With r2SCAN, we obtain for Mn₆FeAlSi₂ (I4/m, No. 87) a gain of a non-collinear order over the lowest collinear one of 0.0 meV per magnetic atom, a gain of a non-collinear order with the crystal held of 0.0 meV per magnetic atom, a gain of a non-coplanar order over the lowest flat or collinear one of 0.0 meV per magnetic atom, a gain of the lowest order found, collinear or not, over the try's own of 0.0 meV per magnetic atom, a net moment per magnetic atom with spins free to turn of 0.60 μB and a magnetisation with spins free to turn of 0.40 T. Calculations on BaMnGa (P4/nmm) with LDA yield a gain of a non-collinear order over the lowest collinear one of 26.0 meV per magnetic atom, a gain of a non-collinear order with the crystal held of 26.0 meV per magnetic atom, a gain of a non-coplanar order over the lowest flat or collinear one of 0.0 meV per magnetic atom, a gain of the lowest order found, collinear or not, over the try's own of 26.0 meV per magnetic atom, an angle between the nearest spins that lie on no one line of 81 ° and a net moment per magnetic atom with spins free to turn of 0.00 μB. With LDA, we obtain for Mn₂Ge (I4/mmm, No. 139) a gain of a non-collinear order over the lowest collinear one of 26.9 meV per magnetic atom, a gain of a non-collinear order with the crystal held of 25.3 meV per magnetic atom, a gain of a non-coplanar order over the lowest flat or collinear one of 0.0 meV per magnetic atom, a gain of the lowest order found, collinear or not, over the try's own of 33.6 meV per magnetic atom, an angle between the nearest spins that lie on no one line of 106 ° and a net moment per magnetic atom with spins free to turn of 1.28 μB. With r2SCAN, we obtain for Li₃Mn₂Fe₃O₈ (P1, No. 1) a gain of a non-collinear order over the lowest collinear one of 5.7 meV per magnetic atom, a gain of a non-collinear order with the crystal held of 3.9 meV per magnetic atom, a gain of a non-coplanar order over the lowest flat or collinear one of 0.0 meV per magnetic atom, a gain of the lowest order found, collinear or not, over the try's own of 5.7 meV per magnetic atom, an angle between the nearest spins that lie on no one line of 171 ° and a net moment per magnetic atom with spins free to turn of 0.29 μB.